formula & system & method & remark & result \\
\hline
SiH$_{3}$Br(ads) → SiH$_{2}$Br(ads) + H(ads) on Si-terminated NbSi$_{2}$(10$\bar{1}$2) & - & rev-vdW-DF2 & not checked against measurements & reaction energy relative to isolated adsorbed species, without coadsorbate interactions -0.54 eV \\
180° domain wall on the (10$\bar{1}$0) plane in wurtzite Al$_{0.583}$Lu$_{0.417}$N & IDB* (zigzag) domain wall, one random supercell of 216 sites, no configurational averaging & r²SCAN+rVV10 & - & Al mean bond length (domain interior) 1.929 Å; Lu mean bond length (domain interior) 2.200 Å; Al mean bond length (domain wall) 1.922 Å; Lu mean bond length (domain wall) 2.191 Å \\
methylated amorphous SiO2 (a model of SiOCH), with 2.8 Si-CH3 and 1.4 OH per nm² & reaction AlH3(NMe3) → AlH3* + NMe3 (AlH3(NMe3) = trihydrido(trimethylamine)aluminium), 1.45 nm² cell, gas at 10 Pa & transition-state theory on rev-vdW-DF2//r²SCAN+rVV10 & this method missed its lab check on sticking probabilities; one patch of a glass that a learned potential made; the saddle may be that of another motion; the slab may have a lower form; with estimated vibrations & log10 of the net turnover frequency in s⁻¹ at 150 °C, neglecting competing reactions -2.5; log10 of the net turnover frequency in s⁻¹ at 250 °C, neglecting competing reactions -2.1; log10 of the net turnover frequency in s⁻¹ at 350 °C, neglecting competing reactions -1.9; log10 of the net turnover frequency in s⁻¹ at 450 °C, neglecting competing reactions -1.7 \\
low-density amorphous InGaZnO$_{4}$ (4.75 g/cm³) & Zn atom (bonded to 4 O at 1.94 to 2.11 Å), defect-free, melt-quenched sample 6 & DFT (r2SCAN) & such values missed their lab check; a learned potential made the glass; the sign means little, as η is near 1 & C_Q(⁶⁷Zn) -21.5 MHz; EFG tensor asymmetry 0.92 \\